Simulation summary

acac adsorbed on Si-terminated CoSi2(111) precovered with 4.0 Si per nm², 1.49 nm² cell, acac: acetylacetonate; rev-vdW-DF2 (remark: the surface itself rearranges); nearest surface Si distance from adsorbate O 1.78 Å; longest intra-adsorbate C-C bond length 1.49 Å; maximum C-O bond length within the adsorbate 1.32 Å